According to PET-OMat-S (machine-learned potential), Ta2W2Co (I4/mmm) (same cell size and shape as Ta2W2Ru) has an elastic constant C44 of 71.37 GPa, a Poisson's ratio from the Hill-averaged bulk and shear moduli of 0.343, a speed of sound (longitudinal, polycrystalline) of 4.280 km s⁻¹, a shear sound speed (polycrystalline) of 2.094 km s⁻¹ and a Debye temperature Θ_D from the average sound velocity of 275.1 K.